α-quartz silica in P3₂21, no. 154, P substituting for O, total spin moment of 1 μB in the +2 charge state and 2 μB in the +1 charge state, with a metastable structure in the +1 charge state by HISS + one-dimensional multiphonon theory with HSE06 coupling (remark: it has rearranged away from the named sites; the carrier changes its orbital on the way; one vibration describes it poorly; other routes probably dominate; such values missed their lab check badly, and real capture can be far faster) -> electron trapping cross-section at 300 K, direct multiphonon mechanism, trap charge +2 before capture 5.8e-22 cm²
fluorinated α-Al2O3(0001), with 15.3 F per nm², reaction Al(Me2amd)3* → Al vacancy + Al(Me2amd)3(g) (Me2amd = N,N'-dimethylacetamidinate) at a top Al atom (originally bonded to 3 O and 3 F), 1.37 nm² cell by rev-vdW-DF2//r²SCAN+rVV10 (remark: not checked against measurements; a state may be metastable) -> etch product desorption energy 0.77 eV
amorphous In-Ga oxide (In:Ga = 1:2), O atom (bonded to 3 Ga; 1.79 Å from the defect) at an O vacancy holding two H (charge +2; as one H on metal and a hydroxyl; the missing O was bonded to 1 In and 2 Ga; nearest metals Ga at 1.8 Å, In at 2.1 Å, Ga at 2.2 Å, In at 3.3 Å and Ga at 3.6 Å) by LAK on r²SCAN geometries (remark: such values missed their lab check; a learned potential made the glass; the structure isn't a minimum in HSE06) -> electric quadrupole coupling constant C_Q of the O-17 nucleus -4.04 MHz
P-doped Rh Σ5 (310)[001] symmetric tilt grain boundary (fcc), Rh-site substitution at the loosest site, GB area per solute 0.91 nm² by r2SCAN meta-GGA (remark: this method missed its lab check) -> segregation energy relative to a substitutional site in bulk Rh (negative = favorable segregation) -0.27 eV
3C-gallium phosphide, H substituting for P by DD-RSH-CAM -> transition level ε(2+/0) measured from the VBM 0.79 eV, transition level ε(2+/0) measured down from the CBM 1.52 eV
otherwise H-terminated Si(001)-2×1, band of the Si-B stretch of BH2 bonded to Ge and Si (mixed with the skeletal bend at Ge bonded to B and two Si; motion of the slab's own bonds; one mode per cell) at the reacting site after the step BH3(g) → BH2* + H* (at the two atoms of one dimer (bare Si and bare Ge)), cell area 2.4 nm² by DFT (PBEsol) (remark: the product may have lower forms) -> mean internuclear distance r of the bonds taking part in the stretch 2.069 Å
clean Si(001)-(2×1) with one subsurface C atom just below the reaction site, reaction BH3(g) → BH2* + H* (dissociative adsorption) at the two atoms of one dimer (bare Si and bare Si), 2.36 nm² surface cell by r²SCAN+rVV10 -> zero-point vibrational contribution to the activation energy out of the adsorbed precursor state -0.02 eV, ZPE(TS) − ZPE(separated reactants) 0.07 eV, zero-point energy correction to the adsorption energy before reaction 0.09 eV, zero-point vibrational contribution to the energy of reaction, with the separated reactants as the zero of energy and the product as the final state 0.08 eV
amorphous In-Ga-Zn-O (In:Ga:Zn = 1:3:6), nearest metal to an H on metal at interstitial H (charge -1) by HSE06 ΔSCF on r²SCAN geometries (remark: not checked against measurements; a learned potential made the glass; without the cell's charged background, about 0.2 eV higher per unit of positive charge; some sites include a lasting rearrangement of the glass; most sites probably have a lower form) -> average Ga 2p chemical shift at 7 gallium sites from the mean gallium binding energy in the defect-free film -0.20 eV, ΔEB(Ga 2p) relative to the Ga average in the defect-free film (minimum of 7 Ga sites) -0.54 eV, Ga 2p binding energy minus its mean over Ga atoms in the defect-free film, highest of 7 sites where the atom in question is Ga 0.18 eV, average Zn 2p chemical shift at 9 zinc sites from the mean zinc binding energy in the defect-free film 0.10 eV, ΔEB(Zn 2p) relative to the Zn average in the defect-free film (minimum of 9 Zn sites) -0.23 eV, Zn 2p binding energy minus its mean over Zn atoms in the defect-free film, highest of 9 sites where the atom in question is Zn 0.69 eV
a-InGaZnO₄ (6.9 OH/nm²), Cl atom (bonded to B) of intact adsorbed BCl3, adsorption density 0.86 nm⁻² by r²SCAN+rVV10 (remark: one small patch, and a learned potential made the glass; the surface is metastable, as it has a lower form; a bond of the surface opens) -> chlorine–boron bond length 1.82 Å, height above the topmost non-hydrogen atom of the adsorbate-free surface 1.3 Å
wurtzite gallium nitride in P6₃mc, no. 186, complex formed by Al substituting for Ga and a F interstitial, charge +1, Cs symmetry, local vibrational mode: the 4th highest of 7, mostly of atoms other than the defect's F and Al, in a phonon gap by r2SCAN meta-GGA -> normalized kinetic energy distribution (KED) weight in the mode for a neighboring N atom 1.53 Å away from the defect's F 0.32, mode KE fraction on one nearby N 0.28, fraction of the mode's kinetic energy localized on the defect's Al atom 0.08, fraction of the mode's kinetic energy on an N atom 1.85 Å from the defect's Al (larger fraction of 2 such atoms) 0.03, KE(N)/KE(mode) for N at 1.85 Å from defect Al (lower ratio of 2 such atoms) 0.03
dissociation of gaseous CF₃CH=CHF into CF₃CCHF and H, parent molecule: (E)-1,3,3,3-tetrafluoropropene by r²SCAN-D4//ωB97X-D3(BJ) (remark: not checked against measurements) -> BDE at 0 K 4.75 eV
an O vacancy with added N near the interface of amorphous SiO2 on amorphous InGaZnO4 (model 2), 2.3 Å into the amorphous InGaZnO4 from interface 1 by HSE06 hybrid DFT (remark: one site in one model) -> integrated spin density in charge state -1 0.00 Bohr magnetons, minimum bond length at the N atom (N–Ga bond), charge state -1 1.914 Å, IAO atomic charge of N for the defect in charge state -1 -1.12 e
Gd,Si-codoped polar orthorhombic (Pca2_1) HfO₂ with Gd on 6.25% and Si on 3.12% of the cation sites and compensating vacancies on 1.56% of the O sites, σ = 0, single SQS configuration, Hf₂₉Gd₂SiO₆₃ by r²SCAN+rVV10 (remark: not checked against measurements) -> ⟨ε∞⟩ 4.63
gas-phase reaction Si(CH3)2(N(CH3)2)2 + cyclo[NHSiH2NHSiH2] → Si(CH3)2(N(CH3)2)(cyclo[NSiH2NHSiH2]) + HN(CH3)2, second reactant: a molecular model of a silazane ring of two Si; surface modeled: silicon nitride by ωB97X-D3(BJ) -> r(Si–N) of the reacting bond in the first reactant 1.73 Å, MBO(Si–N) for the reacting bond in the first reactant 1.09, Hirshfeld partial charge on the Si atom of the first reactant 0.43 e
P42/nmc tetragonal Hf₀.₅Zr₀.₅O₂, Ca on 6.25% of cation sites, compensating O vacancies on 3.12% of O sites, on a (001) polar-phase template at +2% epitaxial strain, in its own energetically favored orientation, one Hf₁₅Zr₁₅Ca₂O₆₂ quasirandom configuration by r2SCAN meta-GGA (remark: not checked against measurements; the tetragonal cell is distorted, and is tetragonal only on average) -> ⟨ε∞⟩ 4.70
rock-salt ScBi in Fm-3m, r2SCAN structure by LAK (remark: without dispersion, so weakly bound layers or chains may lie too far apart) -> G/A (ballistic) across (001) 0.149 ×10¹⁵ S/m², G/A (ballistic) across (110) 0.153 ×10¹⁵ S/m², G/A (ballistic) across (111) 0.156 ×10¹⁵ S/m²